compound & space group & method & result \\
\hline
FeTi$_{3}$S$_{6}$ & No. 148 & r2SCAN & formation enthalpy -1.40 eV per atom \\
LaRuCu & No. 74 & r2SCAN & mean La Bader volume 20.0 Å3; mean Ru Bader volume 19.6 Å3; mean Cu Bader volume 14.9 Å3 \\
La$_{4}$Ni$_{2}$Cu$_{5}$ & No. 10 & r2SCAN & Fermi-level DOS projected onto La 5d orbitals (per eV per La atom) 1.00; Fermi-level DOS projected onto La 4f orbitals (per eV per La atom) 0.098; Fermi-level DOS projected onto Ni 3d orbitals (per eV per Ni atom) 0.42; Fermi-level DOS projected onto Cu 3d orbitals (per eV per Cu atom) 0.078 \\
MgVPt2 & P4/mmm & r2SCAN & N(E$_{F}$) 0.41 per eV per atom \\